PdH$_{6}$C$_{4}$O$_{4}$ (Pd(OAc)2) [P2$_{1}$/m]
functional: DFT-HSE06
calculated minimum direct band gap: 2.54 eV
calculated band gap with SOC: 2.54 eV